Simulation summary

| compound | symmetry | method | lowest optical phonon at the zone centre (negative if imaginary) [cm⁻¹] |
|---|---|---|---|
| NiAgCu2 | R3m | DFT-PBEsol | 70.44 |
| Ba6Pt2Au | No. 162 | DFT-PBEsol | 32.78 |